DFT results

CuAlF6 [P-3] was studied in r²SCAN (remark: doubtful), where its formation energy from the elements equals -2.76 eV/atom.
Within PBEsol, Ta3Sc2S6 [R32] is found to have a formation energy from the elements of -1.39 eV/atom.
ZnPd2In [P4/mmm] was studied in RPA@r2SCAN (remark: doubtful: it includes the strain energy of another functional's geometry), where its formation energy from the elements equals -0.60 eV/atom.
Pd4NiCoSn2 [Pmmm] was studied in SevenNet-0 (machine-learned potential), where its formation energy from the elements equals -0.33 eV/atom.
Cd4Cu3 [I4/mmm] was studied in PET-MAD-S 1.6 (machine-learned potential), where its formation energy from the elements equals 0.03 eV/atom.
HgN4H8Cl2 [C2/m] was studied in PBEsol+D3 (remark: doubtful: it includes the strain energy of another functional's geometry), where its formation energy from the elements equals -0.50 eV/atom.
Within r2SCAN+D3(BJ), ordered Au2Te0.5Se2.5 [I4/m] (remark: doubtful: it includes the strain energy of another functional's geometry) is found to have a formation energy from the elements of 0.05 eV/atom.
Within LAK, In2B2P3Sb [R3m] (remark: doubtful: it includes the strain energy of another functional's geometry) is found to have a formation energy from the elements of 0.04 eV/atom.
K2TaNbO6 [R3m] was studied in HSE06, where its formation energy from the elements equals -2.66 eV/atom.
NbFe2Ni5 [I4/mmm] was studied in PBEsol, where its formation energy from the elements equals -0.05 eV/atom.
SrAu3Al2 [P6/mmm] was studied in r2SCAN+SOC, where its formation energy from the elements equals -0.63 eV/atom.
Hf8SiC3 [R-3m] was studied in PBEsol, where its formation energy from the elements equals -0.51 eV/atom.